- amorphous SiO2 with 4.1×10¹⁴ OH/cm², reaction [C2H3O2]* + AlMe3 → Me* + [C2H3O2]AlMe2 (AlMe3 = trimethylaluminium) at a full inhibitor layer of acetic acid (bound by AcOH + OH* → C2H3O2* + H2O; 3.4 per nm²), slab cell with a surface area of 1.45 nm²: rev-vdW-DF2//r²SCAN+rVV10 (remark: not checked against measurements; one patch of a glass that a learned potential made; the slab has a lower form) reaction energy (from the separated reactants to the adsorbed products) -1.82 eV, reaction energy (from the separated reactants to the separated products) -1.18 eV
- bare rutile TiO2(110), reaction Ti(HCOO)4* + 4 H* (on O) → Ti vacancy holding 4 H + Ti(HCOO)4(g) at a top Ti atom (originally bonded to 5 O), 1.15 nm² cell: r²SCAN+rVV10 (remark: not checked against measurements; a state may be metastable; sensitive to the slab's thickness) desorption energy of the etch product 3.47 eV
- zincblende Ge0.5Si0.5, In atom occupying a Ge lattice site, ordered cell, defect charge -1, scattering by free carriers not included: HSE06 (partly with r²SCAN force constants) + T-matrix and Boltzmann transport (remark: the same calculation in r2SCAN missed its lab check on dopants that give free carriers; the real, disordered material conducts heat much less well) threshold defect concentration (lowering the lattice thermal conductivity at 300 K by 10%) 4.3e+18 cm⁻³, threshold defect concentration (lowering the lattice thermal conductivity at 300 K by 50%) 8.8e+19 cm⁻³
- gas-phase dissociative ionization e⁻ + ReO2(NMe2) → ReO(NMe2)⁺ + O + 2 e⁻: B2GP-PLYP-D3(BJ)//ωB97X-D3(BJ) (remark: not checked against measurements) thermochemical threshold energy at 0 K 14.80 eV
- wurtzite GaN [P63mc], Sb on Ga's site, net spin 1 μB at charge +1 and 0 μB at charge 0: r²SCAN (remark: one vibration describes it poorly; such values missed their lab check) Huang Rhys factor (charge +1, from the geometry of charge 0) 36, effective phonon energy (charge +1, along the +1/0 configuration coordinate) 33 meV, effective phonon energy (charge 0, along the +1/0 configuration coordinate) 26 meV, emission width at 0 K (hole capture at charge 0) 0.46 eV
- formation of MoCl5* and NH3* from Mo(NH3)Cl5* on the Mo/N-terminated (001) facet of β-phase Mo2N: harmonic transition-state theory on RPBE//rev-vdW-DF2 (remark: only an estimate, as no saddle converged) log10 of the forward rate constant in s⁻¹ (200 °C) 6.1, log10 of the forward rate constant in s⁻¹ (300 °C) 7.3, log10 of the forward rate constant in s⁻¹ (400 °C) 8.2
- bare TiN(100), C atom (bonded to H and 2 N; C-N 1.32 to 1.34 Å) of intact adsorbed 1,2,4-triazole, coverage 0.86 per nm²: r²SCAN ΔSCF on r²SCAN+rVV10 geometries (remark: not checked against measurements) initial-state part of the C 1s shift (relative to C bonded to H and 2 N in gaseous triazole, 1.32 and 1.34 Å from its heavy neighbours, after adding the adsorbate-free surface's work function) 0.42 eV
- tBuOH adsorbed on bare Co(0001), non-dissociative adsorption, θ = 1.19 nm⁻²: r²SCAN+rVV10 shortest bond from adsorbate O to surface Co 2.14 Å, largest change in C-O bond length on adsorption 0.032 Å, largest change in C-C bond length on adsorption -0.011 Å
- V_N–Si_B pair in isolated 1L h-BN: r²SCAN+rVV10 (remark: not checked against measurements) formation energy when neutral (from diamond-structure Si, α-B and N2 gas) 7.48 eV
- wurtzite GaN with Be on 4.17% of the cation sites and Ti on 4.17% of the cation sites, stress-free, one quasi-random Ga44Be2Ti2N48 cell, single domain: r²SCAN (remark: not checked against measurements) elastic constant C11 353 GPa, elastic constant C12 132 GPa, elastic constant C13 99 GPa, elastic constant C33 384 GPa, elastic constant C44 95 GPa
- the gas-phase dissociation SiF2BrI → SiFBrI + F: B2GP-PLYP-D3(BJ)//ωB97X-D3(BJ) (remark: not checked against measurements) bond dissociation energy at 0 K 6.45 eV
- wurtzite AlN [P63mc], Si on Al's site, charge +1: r²SCAN Bader charge of N (mean over 4 atoms 1.8 Å from the defect's centre) -2.38 e, Bader charge of Al (mean over 12 atoms 3.1 Å from the defect's centre) 2.40 e, Bader charge of N (one atom 3.1 Å from the defect's centre) -2.39 e
- bare Ru(0001), reaction Hf(NMe2)4 → C8H23HfN4* + H* (by C-H scission; Hf(NMe2)4 = tetrakis(dimethylamido)hafnium) at a full inhibitor layer of isopropanol (bound by iPrOH → C3H7O* + ½ H2; 3.8 per nm²), 1.57 nm² cell: r²SCAN+rVV10 (remark: not checked against measurements; the inhibitors move aside, over an unknown barrier) reaction energy (from the separated reactants to the adsorbed products) -0.33 eV
- *CH3CH2O → *CH3CHO + *H over Cu(111): RPBE//rev-vdW-DF2 (remark: not checked against measurements) reaction energy (each species adsorbed separately) 0.38 eV
- reaction CH2C(C)O* + O* → CHC(C)O* + OH* on the Mo(110) surface: harmonic transition-state theory on optB88-vdW//rev-vdW-DF2 (remark: the same calculation in rev-vdW-DF2 missed its lab check on barriers) log10 of the forward rate constant in s⁻¹ (200 °C, per site at unit coverages) -5.6, log10 of the forward rate constant in s⁻¹ (300 °C, per site at unit coverages) -2.4, log10 of the forward rate constant in s⁻¹ (400 °C, per site at unit coverages) -0.1, log10 of the backward rate constant in s⁻¹ (300 °C, per site at unit coverages) 8.5
- HCO(ads) → CH(ads) + O(ads) on tetragonal MoSi2(110) (Mo/Si termination): harmonic transition-state theory on optB88-vdW//rev-vdW-DF2 (remark: the same calculation in rev-vdW-DF2 missed its lab check on barriers) log10 of the forward rate constant in s⁻¹ (200 °C) 9.3, log10 of the forward rate constant in s⁻¹ (300 °C) 10.0, log10 of the forward rate constant in s⁻¹ (400 °C) 10.5, log10 of the backward rate constant in s⁻¹ (300 °C, per site at unit coverages) -3.1
- low-density amorphous InGaZnO4 (5.24 g/cm³), Zn atom (bonded to 3 O; 3.71 Å from the defect) at an O vacancy (charge +2; the missing O was bonded to 1 In and 2 Ga; nearest metals Ga at 1.9 Å, Ga at 2.2 Å, In at 2.7 Å, Ga at 3.2 Å and Zn at 3.5 Å): HSE06 on r²SCAN geometries (remark: such values missed their lab check; a learned potential made the glass) quadrupole coupling C_Q of ⁶⁷Zn 53.3 MHz
- H2O/2OH defect from one additional water molecule in amorphous In-Ga-Zn-O (cation composition 1:3:6), at a site beside a void where it rests at charge 0 as two hydroxyls, with O bonded to Ga at 1.93 Å, Zn at 2.18 Å, In at 2.28 Å, and O bonded to Zn at 2.00 Å, Zn at 2.08 Å, Ga at 2.12 Å: HSE06 (remark: a learned potential made the glass; not checked against measurements, and a related check on crystals missed; one site in one model) energy as two hydroxyls less that as the whole molecule -0.29 eV
- gas-phase ion-pair formation e⁻ + cyclohexene → C6H9⁺ (SMILES [CH]1C=CCCC1) + H⁻ + e⁻: r²SCAN-D4//ωB97X-D3(BJ) (remark: not checked against measurements) thermochemical threshold energy at 0 K 9.62 eV
- 3C-SiC (F-43m) with Bi on 3.7% of the C sites (1.8×10²¹ cm⁻³), periodic array of neutral dopants, at the undoped r2SCAN lattice, no spin-orbit coupling: LAK on r²SCAN geometries (remark: not checked against measurements) Fermi level above the conduction band edge (undoped host with as many electrons in jellium) 0.699 eV
- reaction of H2O with Si(OH)3(SnH3) in water to give Si(OH)4 and SnH4, pure water as a continuum only, non-dissociated solutes at 1 mol/L: ωB97M-V/C-PCM//B3LYP-D4 (remark: checked against only a few measurements) Gibbs energy of reaction at 25 °C -111.6 kJ/mol
- gallium zinc oxide (amorphous, 1 Ga per 2 Zn), O atom (bonded to 1 Ga and 3 Zn; 2.99 Å from the defect) at interstitial H (charge -1; as H on metal; nearest metals Ga at 1.6 Å, Zn at 1.8 Å, Zn at 2.8 Å, Ga at 2.9 Å and Ga at 2.9 Å): r²SCAN (remark: not checked against measurements; a learned potential made the glass; usually not the lowest form at this charge; without the cell's charged background, about 0.2 eV higher per unit of positive charge; with the core hole its sign may differ) initial-state O 1s binding-energy shift (relative to its element's mean in the defect-free film) -0.41 eV, initial-state O 1s binding-energy shift (relative to the same atom without the defect) 0.03 eV
- In-Ga-Zn oxide (amorphous, 1:3:2 metal atomic ratio), O atom (bonded to 2 Ga and 1 Zn; 3.09 Å from the defect) at an O vacancy (charge 0; the missing O was bonded to 3 Ga; nearest metals Ga at 1.4 Å, Ga at 1.6 Å, Ga at 3.3 Å, Zn at 3.3 Å and Zn at 3.3 Å): r²SCAN (remark: such values missed their lab check; a learned potential made the glass) quadrupole coupling C_Q of ¹⁷O 4.55 MHz, field-gradient asymmetry η 0.53
- aqueous [TiO(CHO2)(OH)(H2O)3], distorted octahedral, singlet, ligand bound by 1 carboxyl O; ligand, in any protonation state: formate: ωB97M-V/SMD//B3LYP-D4 with no outer waters Wiberg bond order from Ti to the ligand's carboxyl O 0.47, Wiberg bond order from Ti to oxo 1.92, Wiberg bond order from Ti to hydroxide 0.87, lowest Wiberg bond order from Ti to water 0.13, highest Wiberg bond order from Ti to water 0.31
- hydrogenated amorphous silicon carbonitride (SiCN:H) with 39% H (modelled as Si36N22C28H54), reaction Si-H + H2O → Si-OH + H2 of one molecule with one Si-H bond, at one 1.5 Å bond picked for a low transition state, with the attacked Si bonded to 1 H, 1 N and 2 C, and the leaving H to 1 Si: r²SCAN on r²SCAN+rVV10 geometries (remark: the same calculation in r2SCAN+rVV10 missed its lab check on reaction energies; the glass is a bond-switching model) reaction energy (from the free gas and the empty glass, with the by-product removed to the gas, negative if favourable) -1.06 eV
- RhCl(CO)2 on Cl/Rh(111) at an Cl precoverage of 3.0 atoms/nm², lateral cell area: 1.01 nm²: r²SCAN+rVV10//rev-vdW-DF2 (remark: the same calculation in rev-vdW-DF2 missed its lab check on clean surfaces; the slab's lower magnetic state isn't used) adsorption energy (negative if bound) -3.96 eV, change in adsorption energy from the clean surface (positive if weaker) 0.18 eV
- polar orthorhombic (Pca21) HfO2 with Gd on 12.5% of the cation sites and compensating vacancies on 3.12% of the O sites, ε_biax = -2%, (001) film, one Hf28Gd4O62 SQS, monodomain, axes: 1 long, 3 along P (P = 0 in fluorite): LDA (remark: not checked against measurements) elastic constant C44 77 GPa, elastic constant C55 79 GPa, elastic constant C66 112 GPa
- initially bare Al(100), after adsorbing 3.1 F per nm², removal of one surface atom as AlF3(g), 1.27 nm² cell: rev-vdW-DF2//r²SCAN+rVV10 (remark: not checked against measurements; a rebuilt layer, which a real surface needn't reach; an upper bound) removal energy (at the easiest site found, with any ligands taken from the surface) 2.04 eV
- H-terminated Si(001)-(2×1) except at the reaction site, reaction Si3H8(g) → SiH(SiH3)2* + H* (dissociative adsorption) at neighbouring atoms of two dimers in one row (bare Si and bare Si), lateral cell area of 2.36 nm²: RPBE//r²SCAN+rVV10 (remark: r2SCAN+rVV10 missed its lab check on barriers; the saddle may be that of another motion) activation barrier (from the adsorbed state) -0.06 eV, transition-state energy (relative to the separated reactants) 0.17 eV, reverse barrier 2.11 eV, overall barrier (largest rise from any state to a later one) 0.22 eV
- amorphous HfO2 with 6.7×10¹⁴ OH/cm², reaction OH* + Si(nBu)(OH)3 → C4H11O3Si* + H2O (Si(nBu)(OH)3 = butyltrihydroxysilane), slab cell with a surface area of 1.19 nm²: r²SCAN+rVV10 (remark: one patch of a glass that a learned potential made) Bader charge of the reacting Hf atom at the transition state 2.74 e, Bader charge of the reacting H atom at the transition state 0.65 e
- aqueous germanium–germanium bond oxidation in the GeH(GeH3)2–GeH3 cluster model of Ge with HO2⁻ as the oxidant, one-step oxidation pathway at c_etchant = 1 M, model with 3 additional explicit H₂O: PBE0-D3(BJ)/SMD//B3LYP-D4 (remark: this method missed its lab check) Gibbs energy of the reactant complex relative to the separated reactants (25 °C) 15.7 kJ/mol, Gibbs energy of the transition state relative to the separated reactants (2 Ge-O bonds form, Ge-Ge breaks and O-O breaks, 25 °C) 109.8 kJ/mol, Gibbs energy of the product complex relative to the separated reactants (25 °C) -303.8 kJ/mol
- AlPd [P213], random vacancies on the Al sublattice, 6.2 defects per 100 lattice sites, i.e. 12% of the Al sublattice: PBEsol shortest distance from Al to the nearest Al 2.87 Å, shortest distance from Al to the nearest Pd 2.48 Å, shortest distance from Pd to the nearest Pd 2.83 Å